First-principles data

adsorbate-free CoSi2(111) cut to expose an intact Si-Co-Si sandwich layer, surface Co atom (bonded to 6 Si, and to O and Mo of the adsorbate; 0.5 Å below the adsorbate-free surface's top heavy atom; one of 2 alike) beside intact adsorbed MoO2Cl2, adsorbed at an areal density of 0.91/nm²; RPBE ΔSCF on r2SCAN+rVV10 geometries (remark: its lab check passed, but had no case like this; partly dissociated, with a bond stretched by over 18%); core-level Co 2p3/2 binding-energy shift (relative to the substrate's own line): -0.08 eV
bare Co(0001), surface Co atom (bonded to 9 Co, and to Si and Cl of the adsorbate; 0.1 Å above the adsorbate-free surface's top heavy atom) beside reacted SiHCl3 (split into Cl2Si (on Co), H (on Co) and Cl (on Co)), coverage 1.19 per nm²; r2SCAN ΔSCF on r2SCAN+rVV10 geometries (remark: its lab check passed, but had no case like this; other products may be lower; about the mean of a spin-split line); core-level Co 2p3/2 binding-energy shift (relative to the substrate's own line): -0.12 eV; initial-state part of the Co 2p3/2 shift (relative to the substrate's own line): -0.15 eV; final-state (screening) part of the Co 2p3/2 shift (relative to the substrate's own line): 0.03 eV